- 4H-carborundum, hydrogen at an interstitial site complexed with a vanadium-on-silicon substitution, 4H polytype, charge +1, spin 1/2, on the quasi-cubic site of Si, about C1 symmetry, nucleus: C with 3 Si at 1.87 to 1.91 Å and 1 V at 1.89 Å, 1.89 Å from the atom with the most spin: r2SCAN on HSE06 geometries (remark: in a test radical the isotropic part was over 25% off the all-electron value) ¹³C isotropic hyperfine parameter a_iso -17.2 MHz, ¹³C anisotropic hyperfine parameter b (A∥ = a + 2b) -1.51 MHz
- diamond (carbon), hydrogen–beryllium complex (H_i–Be_C), charge 0, spin 1/2, about Cs symmetry, nucleus: C with 1 H at 1.10 Å, 3 C at 1.52 to 1.54 Å and 1 Be at 1.87 Å, 2.75 Å from the atom with the most spin: r2SCAN on HSE06 geometries (remark: probably depends on the cell's size; in a test radical the isotropic part was over 25% off the all-electron value) ¹³C isotropic hyperfine parameter a_iso 6.05 MHz, ¹³C anisotropic hyperfine parameter b (A∥ = a + 2b) 5.08 MHz